Calculated properties

compound	symmetry	system	method	remark	result
amorphous In2O3 (a-In2O3)	-	O atom (bonded to 4 In at 2.13 to 2.51 Å), defect-free, quenched sample 7	r2SCAN with semicore states	such values missed their lab check; a learned potential made the glass	¹⁷O quadrupolar coupling constant C_Q 3.24 MHz
aluminum nitride (AlN)	-	Si_Al–Li_Al pair, charge -1	r²SCAN	such values missed their lab check	initial-state shift in N 1s core-electron binding energy (ΔCEBE) from its perfect-crystal value, for a single atom 1.1 Å from the defect center -0.75 eV; initial-state ΔEB(N 1s), defective minus perfect crystal, for a single atom 2.4 Å from the defect centre (lower signed value of 2 site types there) 0.28 eV; N 1s BE shift vs. defect-free bulk in the initial-state approximation (single atom 2.4 Å from the defect centre, higher-valued of 2 environments at this distance) 0.34 eV; initial-state shift in N 1s core-electron binding energy (ΔCEBE) from its perfect-crystal value, for a single atom 2.5 Å from the defect center -1.67 eV; initial-state shift in N 1s core-electron binding energy (ΔCEBE) from its perfect-crystal value, for a single atom 2.6 Å from the defect center -1.54 eV; initial-state shift in N 1s core-electron binding energy (ΔCEBE) from its perfect-crystal value, for a single atom 3.2 Å from the defect center 0.33 eV
amorphous In-Ga-Zn-O (In:Ga:Zn = 2:3:1)	-	Zn atom (neighbours O at 1.95, 1.96, 1.99 and 2.05 Å; nearest metal Ga at 2.99 Å), defect-free, quenched sample 7	r2SCAN ΔSCF	not checked against measurements; a learned potential made the glass	EB(Zn 2p) − ⟨EB(Zn 2p, defect-free film)⟩ -0.05 eV
a-In-Zn-O (cation ratio In:Zn = 2:1)	-	O atom (neighbours Zn at 2.03 Å (which has 4 O), In at 2.14 Å (5 O), In at 2.25 Å (6 O), In at 2.29 Å (6 O); 2.67 Å from the defect) at an O vacancy (charge 0; the missing O was bonded to 3 In and 1 Zn; nearest metals In at 1.7 Å, In at 2.2 Å, Zn at 2.3 Å, In at 2.7 Å and Zn at 3.4 Å)	LAK ΔSCF on r2SCAN geometries	not checked against measurements; a learned potential made the glass; it may ionize in a larger cell	EB(O 1s) − ⟨EB(O 1s, defect-free film)⟩ 0.09 eV
tetragonal (P4mm) BaTiO3(001) sandwiched between short-circuited Pt(001) electrodes	-	17 cation planes thick, ending in TiO2, fcc Pt strained to fit the film, abrupt single-domain model, with Sn in place of all the outermost cations at its top interface, polarized toward the top interface, reached by spontaneous reversal from the opposite polarity, at the interface that the polarization points away from	r2SCAN+rVV10	not checked against measurements	density of atomic contacts across the interface between film-side O and electrode-side Pt 12.7 per nm²; d_min(O_film–Pt_electrode) 2.11 Å; average O–Pt contact length (O in the film, Pt in the electrode) 2.11 Å; density of atomic contacts across the interface between film-side Ti and electrode-side Pt 25.4 per nm²; d_min(Ti_film–Pt_electrode) 2.95 Å; average Ti–Pt contact length (Ti in the film, Pt in the electrode) 2.95 Å
(001)-oriented anatase TiO2 after surface hydroxylation (4.7 × 10¹⁴ terminal OH groups/cm²)	-	O atom (bonded to C, and to Ti of the surface; accepting an H bond from O) of intact adsorbed acetylacetone (enol), coverage 0.78 per nm²	HSE06 ΔSCF on r2SCAN+rVV10 geometries	not checked against measurements; the real surface's full reconstruction is left out	O 1s core-electron binding energy (CEBE) shift referenced to O attached to C in an isolated Hacac molecule 0.42 eV
near-interface V_O, monoclinic HfO2(001) on amorphous SiO2	-	6.0 Å into the amorphous SiO2 from interface 1, total charge 0, reaction: Si-Si + HCl → Si-Cl + H-Si	HSE06	one path at one site in one model; the reactants have a lower arrangement; not checked against measurements	Ea (forward) 1.35 eV; EFS − EIS -0.60 eV
a free-standing (011) film of 8 cation layers cut from polar orthorhombic (Pca21) HfO2	-	polar axis c, with 3 × (O replaced by NH) on each face per 37 Å² cell	r2SCAN+rVV10	not checked against measurements; includes the effect of the field from its faces' net charge; the bare film is only metastable; it may have no barrier to the lower form; only metastable	E_sub per O replaced by NH (referenced to the clean slab, NH3 consumed, H2O formed, negative if favored) 0.958 eV
SiHCl2CH3 + Al(CH3)3 → SiHCl(CH3)2 + Al(CH3)2Cl (gas-phase ligand exchange)	-	-	r2SCAN-D4//ωB97X-D3(BJ)	not checked against measurements	ΔH_rxn at 298 K -80.9 kJ mol⁻¹
CuAu-I ordered InGaAs2	P-4m2, #115	Zn_Ga–S_As pair, In and Ga in alternate (001) planes (the real alloy is mostly random), charge 0, Cs symmetry, atom: the defect's S, with 1 Ga, 1 Zn and 2 In as neighbours	r²SCAN	-	ωE (stiffest axis, all other atoms clamped) 249 1/cm; single-atom vibrational frequency along the axis of intermediate stiffness with all other atoms frozen 235 1/cm; lowest principal Einstein frequency of the atom with the rest of the lattice held fixed 200 1/cm; Einstein frequency along the stiffest axis (all other atoms fixed, 64-site supercell, single k-point) 248 1/cm
β-Ga2O3	C2/m, #12	Pb_Ga, octahedral Ga site, charge +1, no free-carrier scattering, 1e20 defects/cm³, averaged over directions	PBEsol (partly with r2SCAN force constants) + T-matrix and Boltzmann transport	the same calculation in r2SCAN missed its lab check on dopants that give free carriers; the defect's scattering is probably a little low	κ_lat(200 K) 19.1 W/m-K; κ_lat(400 K) 9.86 W/m-K; κ_lat(600 K) 6.79 W/m-K
alpha-Al2O3	-	N_i, charge +3, no free-carrier scattering, 1e20 defects/cm³, averaged over directions	PBEsol (partly with r2SCAN force constants) + T-matrix and Boltzmann transport	the same calculation in r2SCAN missed its lab check on dopants that give free carriers; the defect's scattering is probably a little low	κ_lat(200 K) 43.5 W/m-K; κ_lat(400 K) 19.8 W/m-K; κ_lat(600 K) 13.6 W/m-K
hexagonal La2O3	P-3m1, #164	Ti_La, net spin 1 μB at charge +2 and 0 μB at charge +1	HSE06	such energies were too low in their lab check	vertical optical emission energy, conduction band to defect, charge +2 before capture 3.51 eV
water attack on the Ge-H bond of the GeH2(SiH3)-H cluster (model for SiGe), aided by NH3, in aqueous solution	-	3 further explicit waters, etchant at 1 mol/L, direct path with no adduct	r2SCAN-D4/SMD//B3LYP-D4	this method missed its lab check	ΔG of the reactant complex vs. separated reactants (25 °C) 30.6 kJ mol⁻¹; ΔG‡ vs. separated reactants (Ge–O formation, Ge–H cleavage, 2 H transfers, 25 °C) 128.4 kJ mol⁻¹; ΔGPC relative to isolated reactants (T = 25 °C) 23.5 kJ mol⁻¹
hydroxylated monoclinic ZrO2(001), with 7.5 bridging OH per nm²	-	surface O atom (bonded to 2 Zr, and to Al of the adsorbate; 0.2 Å below the adsorbate-free surface's top heavy atom) beside the adsorbed product of the step O-H* + AlMe2Cl → O-AlMeCl* + CH4, coverage 0.93 per nm²	r2SCAN on r2SCAN+rVV10 geometries	the product may have lower forms	ground-state Bader charge of O -1.41 e; O Bader charge (core-hole state, incl. hole charge) -0.85 e
the aqueous cleavage of the In-O bond of [In(OH)3-OSi(OH)3]⁻ (a cluster model of a silicate of In) by H3PO4	-	3 further explicit waters, etchant at 1 mol/L, a path on which the metal first binds the new group	ωB97M-V/SMD//B3LYP-D4	this method missed its lab check; a structure keeps a stray imaginary mode; includes the metal's uptake of water; the metal may hold too few waters; forms with a further bridge, which can be much lower, were left out	electronic energy ΔE of intermediate 1 (bond unbroken, new ligand other than H₂O on the metal centre) with respect to the free reactants -163.9 kJ mol⁻¹
hafnium zirconium oxide (HfZrO4)	Pc, #7	W_Hf–La_Hf pair, polar orthorhombic phase, Hf and Zr in alternate (001) planes, charge -1, spin 1, about C1 symmetry, nucleus: Zr with 7 O at 2.01 to 2.34 Å, 3.44 Å from the atom with the most spin	DD-PBE0 on HSE06 geometries	-	net unpaired spin inside the atomic Voronoi polyhedron 0.014 electrons
tetragonal (P42/nmc) HfO2 with Sc on 12.5% of the cation sites and W on 6.25% of the cation sites	-	stress-free, one quasi-random Hf26Sc4W2O64 cell	r2SCAN+rVV10	the tetragonal cell is distorted, and is tetragonal only on average	effective coordination of Sc atoms 6.8; average bond length of Sc 2.179 Å; effective coordination of Hf atoms 6.7; average bond length of Hf 2.134 Å; effective coordination of W atoms 5.1; average bond length of W 1.875 Å
bare TiN(100)	-	ordered monolayer of the thiol C12H23F3S (R-SH → RS* + ½ H2, R = 12,12,12-trifluorododecyl)	BEEF-vdW on rev-vdW-DF2 geometries	not checked against measurements; a small difference, which magnifies errors	incremental reaction energy per added molecule (3.20 → 3.74 nm⁻², negative if exothermic) 0.5 eV; incremental reaction energy per added molecule (3.74 → 4.48 nm⁻², negative if exothermic) -3.0 eV
F/Si(100)-(2×1) with F-Si-Si-F dimers	-	etch step F2(g) → F (on a further Si) + F (on the site's neighbour Ge and the site's own Si), with the surface's Ge-Si (the named bond) parted (the first reaction of F2 near the Si-Ge back bond of (*Ge)(*Si)(*SiF)SiF; Ge in place of one of the site's Si neighbours), 1.18 nm² cell	HSE06-D3(BJ)//r2SCAN+rVV10	its k-points omit Γ, so the gap may be too wide	computed E_gap (thin slab, incl. surface states, before reaction) 1.88 eV; highest occupied level of the slab relative to the vacuum level before reaction -7.11 eV; vacuum-aligned LUMO level of the starting slab -5.23 eV; computed bandgap of the thin slab with surface states in the adsorbed-product configuration 1.55 eV
surface decomposition of AlHCl2* to AlCl2* + H* on the Al termination of NiAl(100)	-	-	harmonic transition-state theory on RPBE//rev-vdW-DF2	-	log10(kf/s⁻¹) at 200 °C 10.6; log10(kf/s⁻¹) at 300 °C 11.0; log10(kf/s⁻¹) at 400 °C 11.3; log₁₀(k_−1/s⁻¹), reverse step, per site with θ = 1 for each reacting adsorbate, T = 300 °C 8.9; log10 γ at 300 °C, γ = reaction probability per gas-surface collision 0.0
diffusion of the pair of substitutional Mo and a vacancy on Si sites along the Σ11 (113)[1-10] symmetric tilt grain boundary in fluorite NiSi2	-	-	RPBE	not checked against measurements; not relaxed in its magnetic state	segregation energy relative to the same defect in bulk NiSi2 (negative = favourable) -0.38 eV
C_Si with additional H in the near-interface region of SiO2/4H-SiC(11-20)	-	6.8 Å into the 4H-SiC from interface 1	HSE06	one site in one model; this method missed its lab check	+1/0 trap level above the valence band edge of 4H-SiC 1.47 eV; 0/-1 trap level above the valence band edge of 4H-SiC 2.59 eV
GaN:Sr,Hf (4.17 and 4.17 cat%, respectively), layered hexagonal structure with the layers fixed flat	-	stress-free, one quasi-random Ga44Sr2Hf2N48 cell	PBEsol	not checked against measurements	total energy relative to the wurtzite structure 405.2 meV per formula unit
a-In-Ga-O (cation ratio In:Ga = 2:1)	-	O atom (of a hydroxyl; neighbours In at 2.24 Å (which has 3 O), In at 2.29 Å (5 O), In at 2.33 Å (7 O); H at 0.994 Å; 0.99 Å from the defect) at interstitial H (charge -1; as a hydroxyl; nearest metals In at 2.6 Å, In at 2.6 Å, In at 2.6 Å, Ga at 2.8 Å and In at 2.9 Å)	HSE06 on r2SCAN geometries	such values missed their lab check; a learned potential made the glass; it may ionize in a larger cell; metals trap two of the electrons, and in HSE06 such forms are almost never as stable as charge +1	¹⁷O quadrupolar coupling constant C_Q -4.54 MHz; asymmetry parameter of the nuclear quadrupole interaction 0.11
In atom inserted into amorphous Ni55W45	-	relaxed from the largest voids, mean over sites	RPBE on r2SCAN geometries	not checked against measurements; a learned potential made the glass; other atoms move most in some hops; some hops end in hardly any well	solution energy at the saddle point of the lowest-barrier hop, relative to bulk In 2.93 eV
short-circuited capacitor of tetragonal P4mm PbZr0.5Ti0.5O3(001) with O-terminated IrO2(101) electrodes	-	11 cation planes thick, ending in (Zr,Ti)O2, ordered alloy, rutile IrO2 strained to fit the film, abrupt single-domain model, at the interface that the polarization points away from	r2SCAN+rVV10	not checked against measurements; the electrode is strained by up to 5.9%; an electrode reconstructed; the film reconstructed here	interface distance d from the film's terminal cations to the electrode's first atomic layer 1.85 Å; buckling of the first electrode layer 0.26 Å; Q_Bader/A of the electrode's nearer half 0.41 e/nm²; average Bader charge of the film's outermost O atoms -1.12 e; largest outward offset of the film's O from its terminal cation layer 1.17 Å
a-In-Ga-O (cation ratio In:Ga = 1:1)	-	Ga atom (bonded to 5 O at 1.87 to 2.01 Å), defect-free, quenched sample 5	LAK on r2SCAN geometries	such values missed their lab check; a learned potential made the glass	nuclear quadrupole coupling constant C_Q of ⁷¹Ga -11.5 MHz
Al2SiO5 on GaN(0001)	-	N atom (bonded to 1 Ge at 1.92 Å and 3 Ga at 1.96 to 2.02 Å; bonded to the added Ge; 1.5 Å into the GaN from the interface at the Ga face (0001) of GaN) at a Ga dangling bond (backed by three N) with Ge in place of the Ga (charge +1; spin moment 1 μB; 0.9 Å into the GaN from the interface at the Ga face (0001) of GaN) in a stack	HSE06	one small model of the interface	ground-state intrinsic atomic orbital charge q_IAO of N -0.84 e
SiH4* → SiH3* + H* on Br-precovered, Si-terminated tetragonal WSi2(112) (6.4 Br/nm²)	-	1.24 nm² cell	RPBE//rev-vdW-DF2	the layer has a lower arrangement that the search missed; the surface itself rearranges	apparent activation energy relative to the gas-phase reactant 1.58 eV
indium phosphide (InP)	F-43m, #216	interstitial F at the core of the 90° Shockley partial dislocation with P core atoms, Burgers vector 1/6⟨112⟩, line along ⟨110⟩, glide plane (111), core structure: glide set, with the double-period reconstruction, one defect per 16.7 Å of line	r²SCAN	-	dNN(F) at the dislocation core, q = -1 2.26 Å; q_Löwdin(F) at the dislocation core, defect charge q = -1 -0.55 e; lowest-energy site to core center distance (q = -1) 1.8 Å; excess Voronoi volume of its most stable site in the clean dislocation core, for charge state -1 1.8 %
aqueous cleavage of the Si-O bond of Si-OH at a bridgehead of the cage Si(OSiH2O)3SiH (a cluster model of SiO2) by water (helped by H3PO4)	-	3 further explicit waters, etchant at 1 mol/L, associative path	PBE0-D3(BJ)/SMD//B3LYP-D4	this method missed its lab check	Gibbs free energy barrier at 25 °C (largest rise from the reactants or any preceding minimum) 73.0 kJ mol⁻¹; common logarithm of the transition-state theory (TST) rate per bond per second in 1 molar etchant at 25 °C 0.0